DFT results

r2SCAN+rVV10 gives GaPO4(01−12) with a CuPd(110) overlayer an interface distance d_int of 2.00 Å. r2SCAN+rVV10 gives BaWO4(001) with a Sn(100) overlayer an interface distance d_int of 2.79 Å.